When a Cl atom (bonded to Si and Co of the surface) of reacted SiH2Cl2 (split into ClH2Si (on Co and Si) and Cl (on Co and Si)) on bare CoSi2(111), ending in a Si-Co-Si trilayer (coverage 0.91 per nm²) is calculated with r²SCAN on r²SCAN+rVV10 geometries (remark: other products may be lower), the ground-state QTAIM charge of Cl is -0.66 e, the q_Bader(Cl) with the core hole (hole charge included) is -0.09 e and the increase in the adsorbate's Bader electron population with the core hole (an overestimate of the charge transfer) is 0.48.

We ran r²SCAN on r²SCAN+rVV10 geometries on a Cl atom (bonded to Mo, and to Cu of the surface; one of 2 alike) of intact adsorbed MoOCl4 on uncovered (111) face of copper (surface concentration Γ = 1.14 nm⁻²) (remark: at best metastable, as a reacted form is lower) and found that its ground-state QTAIM charge of Cl is -0.55 e, its q_Bader(Cl) with the core hole (hole charge included) is -0.02 e and its increase in the adsorbate's Bader electron population with the core hole (an overestimate of the charge transfer) is 0.61.

We ran r²SCAN on r²SCAN+rVV10 geometries on a Cl atom (bonded to Ga; one of 3 alike) of intact adsorbed GaCl3 on H–Si(100)(2×1) with one Si–H bond per dimer atom (surface concentration Γ = 0.85 nm⁻²) (remark: at best metastable, as a reacted form is lower) and found that its ground-state QTAIM charge of Cl is -0.58 e, its q_Bader(Cl) with the core hole (hole charge included) is 0.09 e, its increase in the adsorbate's Bader electron population with the core hole (an overestimate of the charge transfer) is 0.15 and its spread of initial-state Cl 2p3/2 binding-energy shifts over like sites (maximum minus minimum) is 0.14 eV.

We ran r²SCAN on r²SCAN+rVV10 geometries on a Cl atom (in ClF; bonded to F, and to 2 O of the surface) of reacted ClF3 (split into ClF (on O) and 2 × F (on Zr)) on hydroxylated monoclinic ZrO2(-111), with 4.5 bridging OH per nm² (coverage 0.75 per nm²) (remark: other products may be lower; less sure, as electrons probably drifted into a level that the hole pulls down) and found that its q_Bader(Cl) with the core hole (hole charge included) is 1.01 e and its increase in the adsorbate's Bader electron population with the core hole (an overestimate of the charge transfer) is 0.79.

We ran r²SCAN on r²SCAN+rVV10 geometries on a Cl atom (bonded to Zr; one of 3 alike) of intact adsorbed ZrCl4 on a-Al₂O₃ (7.2 F/nm²) (surface concentration Γ = 0.90 nm⁻²) (remark: one small patch, and a learned potential made the glass; the surface is metastable, as it has a lower form; a bond of the surface opens) and found that its ground-state QTAIM charge of Cl is -0.55 e, its q_Bader(Cl) with the core hole (hole charge included) is 0.12 e, its increase in the adsorbate's Bader electron population with the core hole (an overestimate of the charge transfer) is 0.14 and its spread of initial-state Cl 2p3/2 binding-energy shifts over like sites (maximum minus minimum) is 0.25 eV.

When a Cl atom (bonded to W, and to Ru of the surface; one of 2 alike) of intact adsorbed WCl5 on uncovered (0001) face of ruthenium (surface concentration Γ = 0.99 nm⁻²) is calculated with r²SCAN on r²SCAN+rVV10 geometries (remark: at best metastable, as a reacted form is lower), the ground-state QTAIM charge of Cl is -0.49 e, the q_Bader(Cl) with the core hole (hole charge included) is -0.02 e and the increase in the adsorbate's Bader electron population with the core hole (an overestimate of the charge transfer) is 0.71.

When a Cl atom (bonded to Ta) of intact adsorbed TaCl5 on a-HfO₂ with OH coverage of 6.7 nm⁻² (surface concentration Γ = 0.84 nm⁻²) is calculated with r²SCAN on r²SCAN+rVV10 geometries (remark: one small patch, and a learned potential made the glass; a bond of the surface opens), the ground-state QTAIM charge of Cl is -0.54 e, the q_Bader(Cl) with the core hole (hole charge included) is 0.10 e and the increase in the adsorbate's Bader electron population with the core hole (an overestimate of the charge transfer) is 0.14.

We ran r²SCAN on r²SCAN+rVV10 geometries on a Cl atom (bonded to Zr, and to Al of the surface; one of 2 alike) of intact adsorbed ZrCl4 on bare Al(111) (coverage 0.91 per nm²) and found that its ground-state QTAIM charge of Cl is -0.80 e, its q_Bader(Cl) with the core hole (hole charge included) is -0.12 e and its increase in the adsorbate's Bader electron population with the core hole (an overestimate of the charge transfer) is 0.55.

When a Cl atom (bonded to Zr; accepting an H bond from N; one of 3 alike) of intact adsorbed ZrCl4 on NH₂- and NH-covered beta-phase Si₃N₄(0001) (6.0 and 6.0 per nm², respectively) (surface concentration Γ = 0.67 nm⁻²) is calculated with r²SCAN on r²SCAN+rVV10 geometries, the ground-state QTAIM charge of Cl is -0.64 e, the q_Bader(Cl) with the core hole (hole charge included) is 0.06 e, the increase in the adsorbate's Bader electron population with the core hole (an overestimate of the charge transfer) is 0.11 and the spread of initial-state Cl 2p3/2 binding-energy shifts over like sites (maximum minus minimum) is 0.13 eV.

We ran r²SCAN on r²SCAN+rVV10 geometries on a Cl atom (bonded to 3 W of the surface) of reacted ClF3 (split into Cl (on W) and 3 × F (on W)) on uncovered (110) face of tungsten (surface concentration Γ = 0.88 nm⁻²) (remark: other products may be lower) and found that its ground-state QTAIM charge of Cl is -0.62 e, its q_Bader(Cl) with the core hole (hole charge included) is -0.11 e and its increase in the adsorbate's Bader electron population with the core hole (an overestimate of the charge transfer) is 0.51.

We ran r²SCAN on r²SCAN+rVV10 geometries on a Cl atom (in Cl3Ta; bonded to Ta, and to Ni of the surface; one of 2 alike) of reacted TaCl5 (split into Cl3Ta (on Ni and Si) and 2 × Cl (on Si)) on clean (010) face of orthorhombic NiSi (Pnma, shortest axis b) (surface concentration Γ = 0.89 nm⁻²) (remark: the thin slab distorts; the surface is metastable, as it has a lower form; other products may be lower) and found that its ground-state QTAIM charge of Cl is -0.58 e, its q_Bader(Cl) with the core hole (hole charge included) is -0.02 e, its increase in the adsorbate's Bader electron population with the core hole (an overestimate of the charge transfer) is 0.74 and its spread of initial-state Cl 2p3/2 binding-energy shifts over like sites (maximum minus minimum) is 0.30 eV.

When a chlorine interstitial in RhAl (Pm3̄m) (Cl at its preferred site, with 2 Al and 4 Rh in its coordination shell) is calculated with r²SCAN, the Bader charge on Cl is -1.01 e and the QTAIM atomic basin volume of Cl is 14.4 Å3.